DFT results

When magnesium tantalate (space group P3̄1m, trigonal) is calculated with NEVPT2, the Ni²⁺ ³A_2 → ³T_2 transition energy is 0.67 eV, the d–d excitation energy to the ³T_1(F) state of nickel(II) is 1.16 eV and the Ni²⁺ ³T_1(P) band position is 2.90 eV.